Simulation summary

According to DFT (r2SCAN), a (110)-oriented surface of tetragonal W$_{4}$Mo$_{3}$ [I4/mmm] (4.4 Å thick) (remark: doubtful) has a density of electronic states g(E) within roughly 0.2 eV on either side of the Fermi level of 0.829 states/eV per atom.
At the DFT-PBEsol level, a neutral Li interstitial in B4AlNSb4 [Cm] (30-atom cell, from the pure elements) shows a defect formation energy of 0.12 eV.
At the r2SCAN+rVV10 level, WMoO4 [Cm] shows a harmonic average of the effective mass of holes over crystal directions of 0.478 mₑ.
According to MACE-MPA-0 (machine-learned potential), monoclinic InGa$_{3}$PSb$_{3}$ [Cm] has a B$_{0}$ of 48 GPa.